First-principles data

Crystal & Theory & Remark & Enthalpy change of the reaction at 298 K [kJ/mol] & ΔG of reaction at 100 °C and 1 bar [kJ/mol] & ΔG of reaction at 200 °C and 1 bar [kJ/mol] & ΔG of reaction at 300 °C and 1 bar [kJ/mol] & ΔG of reaction at 400 °C and 1 bar [kJ/mol] \\
\hline
homogeneous gas reaction in which HfH3Cl and BH3 swap ligands to yield HfH4 and BH2Cl & ωB97M-V//ωB97X-D3(BJ) & not checked against measurements & 123.6 & 124.0 & 124.3 & 124.5 & 124.8 \\